First-principles data

We ran r²SCAN+rVV10 shifted to the HSE06 gap on triclinic C22H10Cl4N2 in P-1, No. 2 and found that its refractive index at 42° from [001] at a wavelength of 589 nm is 2.14, its real part of the refractive index at 589 nm with the electric field 18° off the b axis is 2.27 and its n(589 nm) at 30° from the a axis is 2.84.